Calculated properties

r²SCAN on r²SCAN+rVV10 geometries gives free-standing SnO$_2$ in the rutile structure (P42/mnm, (110) slab, thickness = 6 cation layers) (2×1 cell, bare, doped with 2 Ga for Sn and 1 O vacancy per 43 Å² cell, dopants in the outermost cation layer) (remark: the same calculation in r2SCAN+rVV10 missed its lab check) an E$_{seg}$ of Ga from mid-film, negative = favorable of -0.578 eV per Ga.